compound	space group	theory	remark	result
Au2Bi	Fd-3m	r2SCAN	-	ħω_p 4.4 eV; r.m.s. band velocity at the Fermi level 0.87 ×10⁶ m/s; Fermi-level density of states g(EF) summed over spin 0.21 per eV per atom; λ 1.08; transport e-ph coupling strength (λtr) 1.10; median phonon energy weighted by α_tr²F(ω)/ω 3.5 meV
orthorhombic cesium molybdenyl iodate (CsMoO3(IO3))	Pna2_1	r2SCAN	signs depend on the cell's orientation	piezoelectric stress coefficient e15 0.45 C/m2; piezoelectric stress coefficient e24 0.64 C/m2; piezoelectric stress coefficient e31 0.13 C/m2; piezoelectric stress coefficient e32 0.17 C/m2; piezoelectric stress coefficient e33 2.49 C/m2